Computed values

Sc2Bi [P4/nmm]; DFT-r2SCAN; shear modulus of elasticity: 40 GPa; tensile modulus: 101 GPa